Simulation summary

Task: estimate the RPBE result for KRbPt2O3 [R-3m] (remark: doubtful: it includes the strain energy of another functional's geometry).
Answer: formation energy -0.27 eV per atom